First-principles data

PBEsol ΔSCF on r2SCAN+rVV10 geometries predicts that an I atom (in I3Ti; bonded to Ti, and to Co of the surface) of reacted TiI4 (split into I3Ti (on Co and Si) and I (on Co and Si)) on bare CoSi2(111), ending in a Si-Co-Si trilayer (coverage 0.91 per nm²) (remark: its lab check passed, but had no case like this; other products may be lower) has an I 3d5/2 binding energy (referenced to the Fermi level, calibrated to one measured line) of 619.70 eV.
r2SCAN ΔSCF on r2SCAN+rVV10 geometries predicts that an I atom (bonded to 3 Pt of the surface; one of 2 alike) of reacted SiH2I2 (split into SiH (on Pt), H (on Pt) and 2 × I (on Pt)) on clean Pt(111) surface (coverage 0.94 × 10¹⁴ cm⁻²) (remark: its lab check passed, but had no case like this; other products may be lower) has an I 3d5/2 binding energy (referenced to the Fermi level, calibrated to one measured line) of 619.56 eV.
r2SCAN ΔSCF on r2SCAN+rVV10 geometries gives an I atom (bonded to Ga of the surface) of reacted SiH2I2 (split into H2ISi (on Ga and N) and I (on Ga)) on clean GaN(101̄0) (coverage 1.01 × 10¹⁴ cm⁻²) (remark: its lab check passed, but had no case like this; other products may be lower) an EB(I 3d5/2) (adsorbate-free surface E_vac = 0, calibrated to one experimental line) of 624.48 eV.